Computed values

In the lab, PdH (Fm-3m) shows a cohesive energy of 3.29 eV per atom.
Q: What does the RPA on formation and cohesion (on PBEsol's orbitals) give for PdH in Fm-3m?
A: The E<sub>f</sub> (RPA) is 0.00 eV per atom and the cohesive energy in the random-phase approximation is 2.94 eV per atom.